Simulation summary

crystal & space group & system & theory & remark & result \\
\hline
La4RuAu & C2/c & (110) surface, 13.9 Å film & r2SCAN meta-GGA & - & work function 2.75 eV \\
monoclinic Ag2MgSSiTe3 & Cm & - & HSE06 hybrid DFT & doubtful: it includes the strain energy of another functional's geometry & ΔE_mix vs. I-42m MgAg2SiTe4 and I-42m MgAg2SiS4 21.29 meV per atom \\
trigonal CrKS2 & P-3m1 & (11-20)-oriented surface, film 3.6 angstroms in thickness & DFT (PBEsol) & - & maximum local spin moment 2.630 Bohr magnetons \\
cubic Br6PoRb2 & Fm-3m & - & TASK & - & calculated minimum direct band gap 3.805 eV \\
ScIr2In & P4/mmm & neutral Ir vacancy, 32-atom cell & vdW-DF-cx & - & electronic density of states near the Fermi level (within about 0.4 eV) 0.298 states/eV per atom \\
inverse Heusler CoFe2Ge & - & (110)-oriented surface, film 8.0 angstroms in thickness & PBEsol+DMFT & - & maximum PM-phase persistent d-shell moment 2.559 Bohr magnetons; largest equal-time local magnetic moment of any d shell 2.767 Bohr magnetons \\
cubic IrRh3 & Pm-3m & (111)-oriented surface, film 8.8 angstroms in thickness & HSE12s & doubtful & electronic density of states near the Fermi level (within about 0.2 eV) 1.014 states/eV per atom \\
tetragonal GaRh2V & P4/mmm & - & HSE06 hybrid DFT & - & calculated band gap 0.00 eV \\
trigonal Ca3Mg4Y2 & P-3m1 & (11-20)-oriented surface, film 11.0 angstroms in thickness & DFT (PBEsol) & - & electronic density of states near the Fermi level (within about 0.2 eV) 1.247 states/eV per atom \\
double perovskite Ca2InO6Os & - & Ga at the In position (GaIn), sublattice concentration 1/4 & DFT (PBEsol) & not the ground state & calculated energy separation between the highest filled and lowest empty states 0.035 eV \\
L10 MnPd & P4/mmm & As substituting for Pd, 1 in 16 & DFT (PBEsol) & - & electronic density of states near the Fermi level (within about 0.4 eV) 0.526 states/eV per atom; net μ_spin per cell 0.000 Bohr magnetons; maximum local spin moment 3.647 Bohr magnetons \\
hexagonal AuNa2Sn3 & P6_3/mmc & neutral antisite Sn on the Au sublattice (SnAu), vs. pure elements, 24 atoms/cell & PBEsol+D3 & doubtful: it includes the strain energy of another functional's geometry & formation energy E_f 0.81 eV \\
V2MoMn & Fm-3m & Ti substituting for V, 25% Ti & HSE06 hybrid DFT & - & electronic density of states near the Fermi level (within about 0.4 eV) 0.643 states/eV per atom \\
tetragonal Bi2MoTi5 & I4/mmm & Hf at the Ti position (HfTi) (14-fold site), sublattice concentration 1/20 & SCAN+rVV10 & - & electronic density of states near the Fermi level (within about 0.4 eV) 0.870 states/eV per atom \\
Zn6S2Se3Te & Cm & - & HSE06 hybrid DFT & - & calculated max. energy gap near EF 2.115 eV; calculated energy separation between the highest filled and lowest empty states 2.115 eV \\
orthorhombic MgTe3Zn2 & C222_1 & (110)-oriented surface, film 11.8 angstroms in thickness & DFT (PBEsol) & - & calculated minimum direct band gap 1.953 eV \\